With PBEsol, we obtain for Cu on the Ti site (15-fold site) in hexagonal Ti5Si3 (sublattice concentration 1/20) a unit-cell parameter a of 7.383 angstrom, a cell length c of 5.084 angstrom, an average nearest-neighbor distance at the 15-coordinate dopant site of 2.965 angstrom and an atomic volume change ΔΩ/Ω0 of -0.594 %.